First-principles data

Compound, Symmetry, Case, experiment, Method, Remark, Energy of formation [eV per atom]
LiRuCd2, Fm-3m, -, -, PBE, -, 0.09
TaBiV2O10, Pm, -, -, r2SCAN, doubtful: it includes the strain energy of another functional's geometry, -2.11
CdI2-type magnesium iodide, P-3m1, -, formation enthalpy -86 kcal/mol (298 K), PBE+D3(BJ), -, -1.39
Li3V3NbO8, R-3m, -, -, PBE, not the ground state, -2.26
ordered Ta5Ge1.5Si1.5, Fmm2, -, -, PET-OMat-S (machine-learned potential), -, -0.44
Pb3GeO4, Cm, -, -, LDA, doubtful: it includes the strain energy of another functional's geometry, -1.27
hafnium diselenide (HfSe2), P63/mmc, -, -, PBE+D3(BJ), -, -1.15
NbWSe4, P-6m2, -, -, PBE+D3(BJ), -, -0.69
Zr3Mn8Si, P3m1, spins ferromagnetic, -, PBEsol, -, -0.25
Co3Ni5Si3Ge, Pm, -, -, PBEsol, -, -0.52
TiGeO4, P-4m2, -, -, PBE, -, -2.13
orthorhombic cesium lead bromide, -, -, -, PET-OMAD-S (machine-learned potential), -, -1.41
InGa5SbAs5, P3m1, -, -, PBE+D3, doubtful: it includes the strain energy of another functional's geometry, -0.28
NbRe3S4Te4, R3m, -, -, PBE, doubtful: it includes the strain energy of another functional's geometry, -0.48
Sn2SSe, R-3m, -, -, PET-OMat-S (machine-learned potential), -, -0.43
Ta7WCN5, Amm2, -, -, BLYP, doubtful: it includes the strain energy of another functional's geometry, -0.67
ordered MnSe0.5Te0.5, P-4m2, -, -, PBE, not the ground state; doubtful: it includes the strain energy of another functional's geometry, -0.14
stishovite (silica), -, -, "formation enthalpy -874.4 kJ/mol (stishovite, 298 K)", WC, -, -2.85
yttrium niobate (YNbO4), Cmmm, -, -, RPBE, doubtful: it includes the strain energy of another functional's geometry, -2.88
octalithium silicate (Li8SiO6), P63cm, -, -, PBE, doubtful: it includes the strain energy of another functional's geometry, -2.12
Nb2CGa MAX phase, P63/mmc, -, -, r2SCAN, -, -0.64
LaSb3O8, Cm, -, -, LDA, doubtful: it includes the strain energy of another functional's geometry, -1.87
Tm3YCo2Ga6, P63/mmc, -, -, PBE, -, -0.59
Sn4C3Ge, P3m1, -, -, vdW-DF-cx, -, 0.80